Simulation summary

[GGA-PBEsol] Sc2CoGa2Al10 (P4/mmm): shear modulus = 58 GPa, Young's modulus = 144 GPa
[r²SCAN] YZrN2 (R-3m): density = 6.57 g/cm³, cohesive energy = 6.82 eV/atom, states at Fermi level = 0.233 per eV per atom
[r²SCAN] Zn2NF (Pna21): shear modulus = 17.9 GPa, Young's modulus = 47.2 GPa
[r²SCAN+rVV10] In7As5S3 (R3m): volume = 27.8 Å³/atom
[full matrix elements in PBEsol, on HSE06's bands] MoO3 (Ama2), carriers: holes: hole mobility from full matrix elements = 8 cm²/(V s)
[r²SCAN] Cs2Hf7O15 (C2/m): bulk modulus = 110 GPa
[r²SCAN+U] Cs2CoTeO6 (P-3m1): computed least direct gap = 1.91 eV, computed band gap with spin-orbit coupling = 1.69 eV
[HSEsol] LuBi3O6 (R3): magnetic moment = 0.00 μB/atom
[r²SCAN] LaSeS (221) (P4bm) (remark: may be polar): surface energy = 0.58 J/m2
[r²SCAN] V2Fe4GeSi (Pmmm): shear modulus = 94 GPa, Young's modulus = 238 GPa
[r²SCAN] BeGa2SnAs4 (I-42m): formation energy = -0.35 eV/atom
[r²SCAN] BaSr3In5Ga3Ge15 (R3): magnetic moment = 0.00 μB/atom
[r²SCAN, from the optical spectrum] AlB2-type ThSi2: plasma energy of the free electrons = 5.54 eV
[r²SCANh] VW6O12 (R3): computed band gap = 1.16 eV
[r²SCAN] La2Hf2O7 pyrochlore: bulk modulus = 176 GPa
[Boltzmann equation in r²SCAN+rVV10] Cs3InAs2 (Pbca), temperature: 300: mean lattice thermal conductivity at 300 K by the Boltzmann equation in r2SCAN = 0.24 W/(m K), lattice thermal conductivity in its worst direction at 300 K by the Boltzmann equation in r2SCAN = 0.22 W/(m K), ratio of the best direction's lattice thermal conductivity to the worst's at 300 K by the Boltzmann equation in r2SCAN = 1.14, mean width of the phonons, as a share of their frequency, in r2SCAN with dispersion forces at 300 K = 6.6 %
[an index that was given by hand] CaAl2Si2 (P-3m1), gap: HSE06 (remark: with an index that was given by hand): mask's difference in best focus between two pitches = 7.0 nm, thickness for an optical density of 3 at 193 nm = 46 nm, contrast of the mask's dense lines = 94.0 %, film's refractive index n at 193 nm = 1.80, film's extinction coefficient k at 193 nm = 2.32
[r²SCAN+rVV10] PbSn3O8 (P2), (111) surface (remark: may be polar): surface energy = 1.55 J/m2
[HSE06 with spin-orbit coupling] SrPb3 (R-3m): band gap by HSE06 with spin-orbit coupling = 0.00 eV, inversion energy by HSE06 (negative if inverted) = -0.77 eV, topological band gap by HSE06 = 0.00 eV
[r²SCAN] Na2InIrS4 (P4122): shear modulus = 41 GPa, Young's modulus = 103 GPa
[r²SCAN] TaON (C2/m): formation energy = -2.14 eV/atom
[HSE] AgAlSe2 (P213): computed least direct gap = 1.35 eV [experiment: AgAlSe2 (chalcopyrite, I-42d): band gap = 2.55 eV]
[HSE] Hf2ZrO3N2 (Cmcm): computed least direct gap = 4.43 eV
[HSEsol] GaAlSb2 (P-4m2) (remark: without LO-TO splitting): highest zone-center phonon = 339 cm-1
[r²SCAN] GaAlGeSiAs2 (Pmn21): volume = 22.3 Å³/atom
[ensemble Monte Carlo (on r²SCAN's valleys corrected by HSE06)] LiHg2InS4 (I-42m), bands: hse06, direction: fastest, kelvin: 300, field: 100, length: 50: mean velocity of electrons over their first 50 nm at 100 kV/cm = 2.10 10⁷ cm/s, electron mobility along the field by Monte Carlo = 320 cm²/(V s)
[r²SCAN+U] Cu4GeO4 (I41/a): shear modulus = 7 GPa, Young's modulus = 20 GPa
[HSE] theta-Al2O3 (C2/m), temperature: 300, grain: 20: lattice thermal conductivity along c at 300 K by the Boltzmann equation in HSE06 = 33.95 W/(m K) [experiment: Al2O3 (corundum, R-3c): thermal conductivity = 0.33 W/(cm K) (along c, 298 K)]
[HSE] LiO2 (Cccm): computed least direct gap = 2.80 eV
[r²SCAN] In4Sn3 (R-3m): spin polarisation of the current, negative for the minority spin = 0.00 %, lowest plasma frequency of any direction = 8.09 eV, highest plasma frequency of any direction = 8.87 eV, resistivity times mean free path = 9.0 10⁻¹⁶ Ω m², resistivity times mean free path, along the best axis = 8.4 10⁻¹⁶ Ω m², resistivity times mean free path, along the worst axis = 10.7 10⁻¹⁶ Ω m²
[an optimally tuned hybrid (PBE-based)] Zn2AsI (I-42d): tuned share of exact exchange at short range = 30.7 %, spread of the Wannier function that it's tuned on = 3.72 Å²
[r²SCAN] HfMnFe2Co4 (P4/mmm): formation energy = -0.27 eV/atom